Simulation summary

Compound & Symmetry & System & Functional & Remark & Result \\
\hline
TaSi2 & P6222 & interstitial S, another low site, S next to 4 Si and 3 Ta, host Si displaced off the lattice sites, 0.83 Å from the nearest ideal Si site & r2SCAN+rVV10 on rescaled r2SCAN geometries & not checked against measurements & relative energy (above r2SCAN's most stable site, which has S next to 3 Si and 4 Ta, host Si displaced off the lattice sites; without zero-point energy) 0.14 eV \\
orthorhombic dimolybdenum carbide & Pbcn, orthorhombic & O_{i}, other low-energy O position, 6 Mo + 2 C coordination, distance to nearest ideal Mo site 2.04 Å & r²SCAN & not checked against measurements; the lowest interstitial has a host atom off its site, which may take a high barrier to reach & relative energy (above r2SCAN's most stable site, which has O next to 4 Mo, host C displaced off the lattice sites; without zero-point energy) 0.13 eV \\